DFT results

Al7BN8 [Cm], Bi on Al's site, an ordered alloy, on the 4b site with 4 N neighbours at a mean 1.88 Å by HSE06 → minimum Bi–N interatomic distance in charge state +2 2.04 Å, Bi dopant offset from the lattice site at q = +2 0.03 Å, minimum Bi–N interatomic distance in charge state +1 2.09 Å, Bi dopant offset from the lattice site at q = +1 0.13 Å, minimum Bi–N interatomic distance in charge state 0 2.12 Å, Bi dopant offset from the lattice site at q = 0 0.18 Å
YAl3N4 [Cm], Bi on Y's site, an ordered alloy by r2SCAN → minimum Bi–N interatomic distance in charge state +2 2.06 Å, Bi dopant offset from the lattice site at q = +2 0.04 Å, minimum Bi–N interatomic distance in charge state +1 2.13 Å, Bi dopant offset from the lattice site at q = +1 0.06 Å, minimum Bi–N interatomic distance in charge state 0 2.19 Å, Bi dopant offset from the lattice site at q = 0 0.08 Å